Calculated properties

When Sr12Si3GeO4 (Pm) (-1.5% uniaxial strain parallel to [001]) is calculated with PET-OMat-S (machine-learned potential), the strain-induced change in total energy is 1.257 meV/atom and the uniaxial stress (tension positive) is -1.044 GPa.

We ran r2SCAN on SrPbCo4C4 (I422) and found that its D(E) averaged from about 0.2 eV below to about 0.2 eV above EF is 0.474 states/eV per atom.

When C12H8N2O4 (P-1) (at 4 GPa) is calculated with HSEsol, the calculated E_gap is 3.3 eV.

We ran HSE06 on Na2SiSe3 (P21/c) (using the Ag2SiSe3 cell parameters) and found that its average nearest-neighbor distance is 2.422 Å and its mean Na-site bond distance (CN = 6) is 2.988 Å.

When Si2Ge3 (R3m) (pressure: 6 GPa) is calculated with GFN1-xTB (tight binding), the average volume per atom is 22 Å³/atom.

When TiAu4 (I4/m) (+1.5% uniaxial strain parallel to [110]) is calculated with PBEsol, the average volume per atom is 17 Å³/atom.

We ran r2SCAN on Cs3PSeS2 (Cm) (ordered, space group Cm, 67% unlike pairs) and found that its calculated E_gap is 2.6 eV.

When Ti2MnIn (P4/mmm) (at 4 GPa) is calculated with PBEsol, the average volume per atom is 15 Å³/atom.

When Co3Mo2Al (P4/mmm) is calculated with MACE-MPA-0 (machine-learned potential), the frequency of the lowest Γ-point optical mode (negative values denote imaginary frequencies) is 105.8 cm-1.

When ZrNbCAs (P-3m1) ((10-10) biaxial strain, ε = -1.2%) is calculated with PBEsol, the average volume per atom is 15 Å³/atom.

When Mg2PN3 (Cmc21) ((100) biaxial strain, ε = +2.4%) is calculated with r2SCAN, the hole conductivity effective mass (directional harmonic mean) is 1.197 mₑ and the half-trace of the in-plane stress tensor (compression negative) is 7.140 GPa.

When nickel germanate (Fd-3m) (-1.5% uniaxial strain parallel to [110]) is calculated with HSE06, the ρ is 6.094 g/cc, the average nearest-neighbor distance is 1.852 Å, the minimum first-shell distance around Ge is 1.771 Å, the maximum first-shell bond length around germanium is 1.774 Å and the strain averaged over the two transverse directions is 0.451 %.

When CeRhIn (P-62m) is calculated with r2SCAN, the average volume per atom is 22 Å³/atom.

When KBiSSe (Cm) is calculated with r2SCAN, the average volume per atom is 29 Å³/atom.

When Nb2TaVGe2 (Immm) is calculated with HSEsol+SOC, the calculated E_gap is 0.0 eV.

When C14 TiCr2 (P63/mmc) (-0.75% biaxial strain in the (10-10) plane) is calculated with HSE06, the calculated E_gap is 0.0 eV.